1. R-Nb2O5: r²SCAN density 4.50 g/cm³, cohesive energy 6.75 eV/atom [observed: Nb2O5 (phase not stated): density = 4.55 g/cm³, cohesive energy = 6.85 eV per atom (atomization enthalpy at 298 K, from measured heats, thermochemical cycle)]
2. In16O23(O2) (P1), no spin: r²SCAN volume 13.0 Å³/atom
3. ZnHfRuO6 (Pna2_1): r²SCAN formation energy -1.93 eV/atom
4. YCo3Ti2N4 (P2_1/m): r²SCAN formation energy -1.13 eV/atom
5. LaCo4Ni (P-6m2): r²SCAN volume 14.5 Å³/atom
6. Co3Ga2 (I4/mmm): r2SCAN+rVV10 formation energy -0.13 eV/atom
7. Co3Fe7SbO16 (P6_3mc): r2SCAN+U volume 11.0 Å³/atom
8. Hf7S9 (Cm): r2SCAN+rVV10 magnetic moment 0.00 μB/atom
9. AgBi2SbO6 (P-1): r2SCAN+rVV10 density 8.56 g/cm³, cohesive energy 4.12 eV/atom
10. Sn3O5 (P2_1/c): r2SCAN+rVV10 density 6.60 g/cm³, energy above competing phases 13 meV/atom, cohesive energy 4.90 eV/atom
11. Th5FePd14 (C2/m), double counting: fixed, bands: pbesol, kelvin: 600: PBEsol+DMFT at 600 K with a fixed double counting magnetic ions' share of the states at the poorer edge of the gap by DMFT, taken as 0 if there is no gap or a wide band sets it 0.00 %
12. WAl2As4 (P21): r2SCAN+rVV10 theoretical band gap 0.00 eV
13. Zn3InGaN4 (Cmc2_1): r²SCAN volume 12.4 Å³/atom
14. Zr3Ta3Si2B (P-62m): r²SCAN formation energy -0.66 eV/atom
15. Ti6Cr6Ge3SiSb2 (P21/m): r²SCAN density 6.23 g/cm³, energy above competing phases 92 meV/atom, cohesive energy 4.28 eV/atom, states at Fermi level 0.54 per eV per atom
16. Cu4MoO5 (C2/m): r²SCAN magnetic moment 0.00 μB/atom
17. AgCu7Ir8Re8S32 (I-42m), (001) surface: r²SCAN (remark: may be polar) surface energy 0.91 J/m2
18. ZrNbMoS5 (P1): r2SCAN+rVV10 density 4.89 g/cm³, energy above competing phases 14 meV/atom, cohesive energy 5.65 eV/atom
19. NaZnBi (Pnma): r2SCAN+rVV10 shear modulus 18 GPa, Young's modulus 46 GPa
20. Cu(OH)Br (P21/c): r2SCAN+rVV10 volume 15.0 Å³/atom
21. Cr2Mn (P-3m1): r2SCAN+rVV10 density 6.48 g/cm³, energy above competing phases 64 meV/atom, cohesive energy 3.59 eV/atom, states at Fermi level 0.83 per eV per atom
22. Cr2Co4P3 (P-6), double counting: fixed, bands: r2scan, kelvin: 600: r2SCAN+DMFT at 600 K with a fixed double counting magnetic ions' share of the states at the poorer edge of the gap by DMFT, taken as 0 if there is no gap or a wide band sets it 0.00 %
23. (101) Cr3Mn2 surface (I4/mmm): r2SCAN+rVV10 surface energy 2.39 J/m2
24. YVO3 (Pnma): r2SCAN+U density 5.53 g/cm³, energy above competing phases -48 meV/atom
25. TaWMn4AlSn (R3m): r2SCAN+rVV10 magnetic moment 1.31 μB/atom
26. PtSO4 (P4_2/m): HSEsol formation energy -1.06 eV/atom
27. Y5ThCo3C6 (Imm2): r²SCAN formation energy -0.32 eV/atom
28. CuHf2O5 (P-6m2): r²SCAN theoretical band gap 0.00 eV
29. (0001) FeScO3 surface (P6_3cm): r2SCAN+U (remark: may be polar) surface energy 1.46 J/m2
30. (110) Li3NbTe4 surface (P-43m): r2SCAN+rVV10 (remark: perhaps lowered by a distortion) surface energy 0.30 J/m2
31. Mg2VO3 (Pmma): derived from the RPA on the spins' coupling (on r2SCAN+U's orbitals) lead of the best antiparallel order over parallel spins by the RPA 318 meV per magnetic atom
32. SrRuO3(O2) (P2_1/m): r²SCAN magnetic moment 0.00 μB/atom